Calculated properties

HSE06 hybrid DFT gives the V_Cd (q = 0) defect (site 2 of 4) in Cd₄Hg₂Se₅Te (space group Cm) (36-site supercell, all Δμ = 0 relative to the elemental phases) (remark: doubtful: it includes the strain energy of another functional's geometry) a defect formation enthalpy ΔHf of 3.96 eV. SevenNet-0 (machine-learned potential) predicts that the Ni_Rh (q = 0) defect (site 1 of 3) in Nb₂Ni₃Rh₃ (space group Pmmm) (32-site supercell, all Δμ = 0 relative to the elemental phases) has a defect formation enthalpy ΔHf of 0.42 eV. MACE-MPA-0 (machine-learned potential) predicts that the Vac_Au (q = 0) defect in AuS₄V₂ (space group Imm2) (35-site supercell, all Δμ = 0 relative to the elemental phases) has a defect formation enthalpy ΔHf of -0.03 eV. DFT (PBEsol) gives the V_Mo (q = 0) defect in C₆MoNb₂W₃ (space group Pmm2) (48-site supercell, all Δμ = 0 relative to the elemental phases) a defect formation enthalpy ΔHf of 5.53 eV. DFT (PBEsol) gives the V_Ti (q = 0) defect in a sheet of HfS₆SnTi (36-site supercell, all Δμ = 0 relative to the elemental phases) a defect formation enthalpy ΔHf of 5.86 eV. PET-OMat-S (machine-learned potential) gives the V_K (q = 0) defect (13-fold site) in K₂Na₂SSe (space group P4mm) (24-site supercell, all Δμ = 0 relative to the elemental phases) a defect formation enthalpy ΔHf of 2.37 eV. DFT (PBEsol) predicts that the V_Cu (q = 0) defect (site 1 of 6) in Ag₂Cu₃In (space group P3m1) (48-site supercell, all Δμ = 0 relative to the elemental phases) (remark: doubtful) has a defect formation enthalpy ΔHf of 0.57 eV. HSE06 hybrid DFT gives a neutral Li-on-Ru antisite in LiCa2RuO6 (space group P21/c) (40-atom cell, from the pure elements) (remark: doubtful: it includes the strain energy of another functional's geometry) a defect formation enthalpy ΔHf of 7.16 eV. r2SCAN meta-GGA gives a neutral Zr vacancy (site 1 of 2) in Hf2Zr3N5 (space group I4/mmm) (50-atom cell, from the pure elements) a defect formation enthalpy ΔHf of 2.13 eV. r²SCAN+SOC gives a neutral Zr-on-Pd antisite in ZrPdIn2 (space group P4/mmm) (32-atom cell, from the pure elements) a defect formation enthalpy ΔHf of 1.58 eV. PET-OMat-S (machine-learned potential) gives a neutral C vacancy (next to 6 Ti) in Hf2Ti3Al2C3 (space group R-3m) (40-atom cell, from the pure elements) a defect formation enthalpy ΔHf of 3.00 eV. HSE06 hybrid DFT predicts that the V_Sc (q = 0) defect in Al₃RhSc₂Si₂Y (space group Amm2) (36-site supercell, all Δμ = 0 relative to the elemental phases) (remark: doubtful: it includes the strain energy of another functional's geometry) has a defect formation enthalpy ΔHf of 3.34 eV. DFT (PBEsol) gives a neutral S interstitial in MgZn2S3 (space group I-4m2) (30-atom cell, from the pure elements) a defect formation enthalpy ΔHf of 1.23 eV. PET-OMat-S (machine-learned potential) gives the Au_Y (q = 0) defect (8-fold site) in Au₂RuY₃ (space group P4/mmm) (24-site supercell, all Δμ = 0 relative to the elemental phases) a defect formation enthalpy ΔHf of 1.07 eV. PET-OMat-S (machine-learned potential) gives the Liᵢ (q = 0) defect in AgCd₃PS₆ (space group Cc) (44-site supercell, all Δμ = 0 relative to the elemental phases) a defect formation enthalpy ΔHf of -1.42 eV. TM gives the V_S (q = 0) defect in GePdS (space group Pca2₁) (24-site supercell, all Δμ = 0 relative to the elemental phases) (remark: doubtful: it includes the strain energy of another functional's geometry) a defect formation enthalpy ΔHf of 2.56 eV.